Calculations on an ordered monolayer of the phosphonic acid C12H11O3P (R-PO(OH)2 → RPO3H* + H*, R = biphenyl-4-yl, H* on a surface anion) on unpassivated (110) face of rutile-structured TiO$_{2}$ (3.49 molecules/nm², 2 per cell) with rev-vdW-DF2 (remark: sensitive to the slab's thickness; protons moved, so the layer isn't quite the equation's product) yield a mean number of bonds to the surface of 1.5 per molecule and a mean bond length from the molecule's O to the surface's Ti of 2.07 Å.